- Zn3Hg5Se4Te4 [P3m1], Cm-ordered, unlike-pair fraction 50%: r2SCAN energy relative to the Cm order with 58% unlike pairs -8.359 meV/atom